- fluorinated m-HfO2(-111) slab with 18.3 F atoms per nm² of surface, surface Hf atom (bonded to 3 O and 4 F, and to N of the adsorbate; 2.2 Å below the adsorbate-free surface's top heavy atom) beside intact adsorbed N2H4, adsorption density 0.76 nm⁻²: HSE06 ΔSCF on r2SCAN+rVV10 geometries (remark: its lab check passed, but had no case like this; the surface is metastable, as it has a lower form; a bond of the surface opens; less sure for a transition metal in a compound) core-level Hf 4f7/2 binding-energy shift (relative to the substrate's own line) 0.91 eV